DFT results

OFR2 run on Y-Au-Zn compound Y₄AuZn [P4/mmm, No. 123] finished: enthalpy of formation = -0.39 eV per atom